{"formula": "MgZn3O4", "sg": "R-3m", "case": "at 2 GPa", "xc": "PET-OMat-S (machine-learned potential)", "V/N [A^3/atom]": 9.9}
{"formula": "tetragonal RbK2H2F", "sg": "I4/mmm, tetragonal", "case": "+1.5% biaxial strain in the (001) plane", "xc": "DFT-r2SCAN", "cell length a [Å]": 4.049, "c [Å]": 16.79, "mass per unit volume [g/cm3]": 2.229, "average distance from each atom to its closest neighbor [Å]": 2.781, "minimum first-shell distance around K [Å]": 2.750, "longest K bond length in the first coordination shell [Å]": 2.865}
{"formula": "tetragonal Pd5SiAs", "sg": "P4/mmm, tetragonal", "xc": "DFT-HSE06", "lowest optical phonon frequency at Γ (imaginary shown as negative) [1/cm]": 66.08}
{"formula": "monoclinic AsTe2", "sg": "C2/m, monoclinic", "case": "+1.5% shear strain between [001] and [010]", "xc": "DFT-r2SCAN", "lowest optical phonon frequency at Γ (imaginary shown as negative) [1/cm]": 37.78}
{"formula": "tetragonal HfPdZnSi2", "sg": "I-4m2, tetragonal", "xc": "DFT-r2SCAN", "ρ_ab (phonon-limited, 300 K) [micro-ohm cm]": 35.64, "ρ_ph(300 K) along c [micro-ohm cm]": 43.01, "electron-phonon interaction constant lambda": 0.331, "300 K electron mean free path [nm]": 9.675}
{"formula": "cubic Mg6ZrO8", "sg": "Fm-3m, cubic", "xc": "DFT-r2SCAN", "V/N [A^3/atom]": 10.5}
{"formula": "BSF", "sg": "P3m1", "xc": "HSE06+D3(BJ)", "remark": "doubtful: it includes the strain energy of another functional's geometry", "enthalpy of formation [eV per atom]": -1.60}
{"formula": "cubic Cs2RbWCl6", "sg": "Fm-3m, cubic", "xc": "r²SCAN+D3(BJ)", "enthalpy of formation [eV per atom]": -1.66}